When an S vacancy with added O near the interface of amorphous HfO2 on monolayer WS2 (1.5 Å into the monolayer WS2 from interface 1) is calculated with r2SCAN+rVV10 (remark: one site in one model; not checked against measurements), the binding energy E$_b$ referenced to an isolated O atom, positive for a bound state, with the defect charge unchanged at 0 is 7.44 eV, the E$_b$ relative to an isolated O atom (positive if bound), E$_F$ at the valence-band maximum of monolayer WS$_2$ is 7.44 eV, the energy to remove the bound O as a free atom, with E$_F$ at mid-gap in monolayer WS$_2$ is 7.44 eV and the energy to remove the bound O as a free atom, with E$_F$ at the CBM of monolayer WS$_2$ is 7.06 eV.
When a Si dangling bond (backed by two Si and one Ge, a model of the Pb1 centre) with added O near the interface of SiO$_2$/Si$_{0.75}$Ge$_{0.25}$(001) strained to Si (Si$_{0.75}$Ge$_{0.25}$ side of interface 1, d = 1.0 Å) is calculated with HSE (remark: one site in one model; the site was built around H, so may be tight; a lower structure may be missing; the passivant also bonds to other atoms; not checked against measurements), the binding energy E$_b$ referenced to an isolated O atom, positive for a bound state, with the defect charge unchanged at -1 is 6.99 eV and the O binding energy E$_b$ (free-atom reference, positive if bound, E$_F$ at the Si$_{0.75}$Ge$_{0.25}$ CBM) is 6.99 eV.
We ran HSE on an As vacancy with added O near the Al$_2$O$_3$/Ga-terminated GaAs(001) interface (d = 1.7 Å into GaAs, measured from interface 1 (Al$_2$O$_3$ on the upper, cation-terminated (001) face of GaAs)) (remark: one site in one model; includes a wider rearrangement of the stack; not checked against measurements) and found that its binding energy E$_b$ referenced to an isolated O atom, positive for a bound state, with the defect charge unchanged at -1 is 5.61 eV.
When the O-decorated V_N near the interface between SiO$_2$ and GaN(1-100) (GaN side of interface 1, d = 0.5 Å) is calculated with HSE (remark: one site in one model; includes a wider rearrangement of the stack; the carrier is trapped on other atoms nearby; not checked against measurements), the binding energy E$_b$ referenced to an isolated O atom, positive for a bound state, with the defect charge unchanged at 0 is 7.05 eV.